| crystal | symmetry | system | theory | result |
|---|---|---|---|---|
| PtCo₂Rh | - | film, in (100) orientation,, about 7 Å thick, with Ni for the outermost Co | DFT (PBEsol) | mean nearest-neighbor separation 2.517 Å; z_max − z_min of the atomic positions 5.465 Å; nearest-neighbour distance from a substitution site to the rest of the slab 2.486 Å |
| CaNi3Al2 | P6/mmm | Ba substituting for Ca, 1 in 6 | HSE06 hybrid DFT | substitution energy E_sub 1.09 eV |
| Ga₂Ni₂Ca | - | film, in (100) orientation,, about 8 Å thick | r2SCAN meta-GGA | near-Fermi-level density of states (DOS, window half-width ≈ 0.2 eV) 0.551 states/eV per atom |
| InNi₄Pd | F-43m | Cu(Ni) defect, 3.12% Cu | HSE06 hybrid DFT | near-Fermi-level density of states (DOS, window half-width ≈ 0.4 eV) 0.586 states/eV per atom |